First-principles data

| Compound | Symmetry | System | Functional | Remark | Result | experiment |
|---|---|---|---|---|---|---|
| C4H11NO2S | Pmn2_1 | - | GW (G₀W₀@HSE06) | - | theoretical band gap 9.4 eV | - |
| VS2 | P6_3/mmc | on the lattice of NbS2 | r2SCAN+D3(BJ) | - | mean distance to the nearest neighbour 2.395 Å; mean distance from the V site to its 6 nearest neighbours 2.395 Å | - |
| Te3Se4 | C2/m | at 3 GPa | r2SCAN+D3(BJ) | - | lattice constant a 12.24 Å; lattice constant b 3.840 Å; lattice constant c 8.727 Å; density 6.072 g/cm³; mean distance to the nearest neighbour 2.694 Å; shortest distance from Se to its first shell of neighbours 2.526 Å | - |
| YMn3Ga9 | C2/m | +3% uniaxial strain along [001] | r²SCAN | - | density of states within about 0.4 eV of the Fermi level 0.441 states/eV per atom; spin polarisation near the Fermi level -28.33 %; largest spin moment on one atom 3.323 μB | - |
| CoPd3 | I4/mmm | - | LDA | - | volume 13 Å³ per atom | - |
| Mg2CuAlS4 | I-42m | - | r2SCAN-L | - | energy of formation -1.3 eV per atom | - |
| C15 NbCo2 | - | -2.4% uniaxial strain along [111] | r²SCAN | - | lattice constant a 6.647 Å; density 9.541 g/cm³; mean distance to the nearest neighbour 2.454 Å; shortest distance from Co to its first shell of neighbours 2.326 Å; longest distance from Co to its first shell of neighbours 2.374 Å; mean transverse strain 0.654 % | unstrained NbCo2 (MgCu2 type, Fd-3m): a = 6.755 Å |
| Co8Pt | I4/mmm | +1% uniaxial strain along [110] | r²SCAN | - | density of states within about 0.2 eV of the Fermi level 0.784 states/eV per atom; spin polarisation near the Fermi level -67.50 %; largest spin moment on one atom 1.894 μB | - |
| VNbTaO6 | P4_2nm | - | SevenNet-l3i5 (machine-learned potential) | not the ground state | shear modulus (Hill average) 70.66 GPa; Young's modulus (Hill average) 188.7 GPa; elastic constant C11 238.2 GPa; elastic constant C12 174.1 GPa; elastic constant C13 140.4 GPa; elastic constant C33 341.2 GPa | - |
| In3VO7 | R3m | - | r²SCAN | - | hole mass (harmonic mean over directions) 2.452 m_e | - |
| Mg5ZnS2Te4 | P3m1 | - | HSE | - | volume 29 Å³ per atom | - |
| Ni5In2 | Cccm | -3% biaxial strain in the (001) plane | HSE | - | density of states within about 0.4 eV of the Fermi level 0.404 states/eV per atom; energy relative to the unstrained cell 19.05 meV/atom; mean in-plane stress, positive in tension -7.492 GPa | - |
| YScGaN3 | Imm2 | - | r2SCAN+rVV10 | - | mean electron mass 0.38 electron masses | - |
| RbZn2I5 | C2 | - | LDA | - | mean electron mass 0.33 electron masses | - |
| CO2 | R-3m | - | HSE06+D3 | - | density 1.578 g/cm³; mean distance to the nearest neighbour 1.163 Å | CO2 (solid, Pa-3): density = 1530 kg/m³ (194 K) |
| YAuTe2 | P-3m1 | - | B1WC | - | theoretical band gap 0.7 eV | - |
| Rh3Pt4 | Immm | +2.4% uniaxial strain along [001] | r²SCAN | - | density of states within about 0.2 eV of the Fermi level 1.730 states/eV per atom; energy relative to the unstrained cell 5.917 meV/atom; uniaxial stress, positive in tension 4.811 GPa | - |
| Zr3CuAs | Cmcm | - | GGA-PBEsol | without LO-TO splitting | top optical phonon 328 cm⁻¹ | - |
| MgCoPt2B | P4/mmm | on the lattice of MgCoNi2B | r²SCAN | doubtful: the average over energy may be far from the value at the Fermi level itself, and can even change the other way | density of states within about 0.2 eV of the Fermi level 0.185 states/eV per atom | - |
| C22H12N2O2S | P-1 | at 4 GPa | LDA | doubtful | mean electron mass 3.71 electron masses | - |
| Sr4As2ClBr | P-1 | P2/m order | r²SCAN | - | theoretical band gap 1.7 eV | - |
| Mg3Be4STe6 | R3m | - | MACE-MPA-0 (machine-learned potential) | - | lowest optical phonon at the zone centre (negative if imaginary) 24.84 cm⁻¹ | - |
| In6P3AsSb2 | P3m1 | +2% uniaxial strain along [0001] | PET-OMat-S (machine-learned potential) | - | energy relative to the unstrained cell 2.649 meV/atom; uniaxial stress, positive in tension 1.471 GPa | - |
| MoRh | P4/mmm | -1.6% biaxial strain in the (001) plane | r²SCAN | - | lattice constant a 2.684 Å; lattice constant c 3.948 Å; density 11.61 g/cm³; mean distance to the nearest neighbour 2.684 Å; shortest distance from Rh to its first shell of neighbours 2.684 Å; longest distance from Rh to its first shell of neighbours 2.738 Å | - |
| Ni5AgIn9 | P31m | +1% biaxial strain in the (0001) plane | GGA-PBEsol | - | density of states within about 0.4 eV of the Fermi level 0.318 states/eV per atom; mean in-plane stress, positive in tension 1.894 GPa | - |
| PbSn4S5 | R-3m | - | PET-MAD-S 1.6 (machine-learned potential) | without LO-TO splitting | top optical phonon 237 cm⁻¹ | - |
| β-SnS | - | - | HSE | doubtful: it includes the strain energy of another functional's geometry | energy of formation -0.4 eV per atom | SnS (Pnma): formation enthalpy = -100 kJ/mol (298 K) |
| C6H23N3NiO7Se | P-1 | - | vdW-DF-cx | doubtful: it includes the strain energy of another functional's geometry | energy of formation -0.5 eV per atom | - |
| MgInSnAs | P4mm | - | GGA-PBEsol | doubtful | mean Fermi velocity 7.235 10⁵ m/s | - |
| As2S3 | P-1 | - | PBEsol+D3(BJ) | - | theoretical smallest direct gap 2.063 eV | As2S3 (phase not stated): smallest direct gap = 2.8 eV (single crystal, absorption) |
| FeTi2BiO6 | I4mm | - | r²SCAN | - | density of states within about 0.2 eV of the Fermi level 0.267 states/eV per atom; spin polarisation near the Fermi level 82.46 %; largest spin moment on one atom 3.603 μB | - |
| Yb2Eu2Bi2O | I4/mmm | +4.5% biaxial strain in the (001) plane, other dimensions held | r²SCAN | doubtful: the average over energy may be far from the value at the Fermi level itself, and can even change the other way | density of states within about 0.2 eV of the Fermi level 0.817 states/eV per atom | - |